monoclinic BaS2 in C2/c
functional: WC
electron band mass: 0.35 m_e

rhombohedral Hf3S5Se in R3
functional: r2SCAN+D3(BJ)
electron band mass: 0.59 m_e